Simulation summary

We ran rev-vdW-DF2 on 1T-hafnium disulfide (space group P-3m1) ((0001) biaxial strain, ε = +1.5%) and found that its E_strained − E_unstrained is 4.769 meV/atom and its mean biaxial stress (tension positive) is 2.343 GPa.

We ran r2SCAN on rutile GeO2 (space group P42/mnm) (+6.75% shear strain between [001] and [110]) and found that its E_strained − E_unstrained is 21.02 meV/atom and its shear stress component is 10.73 GPa.

When KRbLaYTe4 (space group P2/m) ((001) biaxial strain, ε = +1.6%) is calculated with r2SCAN+SOC, the E_strained − E_unstrained is 3.393 meV/atom and the mean biaxial stress (tension positive) is 0.864 GPa.

We ran LDA on BeO (space group P42/mnm) (+1% uniaxial strain along [110]) and found that its E_strained − E_unstrained is 0.653 meV/atom and its uniaxial stress (tension positive) is 3.474 GPa.

We ran Stillinger-Weber (force field) on Cd3ZnSe3Te (space group Pm) (-1.6% biaxial strain in the (010) plane) and found that its E_strained − E_unstrained is 4.743 meV/atom and its mean biaxial stress (tension positive) is -1.718 GPa.

We ran LDA on wurtzite gallium phosphide (space group P63mc) ((11-20) biaxial strain, ε = -0.75%) and found that its E_strained − E_unstrained is 1.391 meV/atom and its mean biaxial stress (tension positive) is -1.463 GPa.

We ran r2SCAN on B3N2P (space group I-4m2) ((110) biaxial strain, ε = -0.75%) and found that its E_strained − E_unstrained is 1.959 meV/atom and its mean biaxial stress (tension positive) is -5.097 GPa.

We ran Tersoff (force field) on wurtzite ZnO (space group P63mc) (+3% shear strain between [0001] and [11-20]) and found that its E_strained − E_unstrained is 1.407 meV/atom and its shear stress component is 1.235 GPa.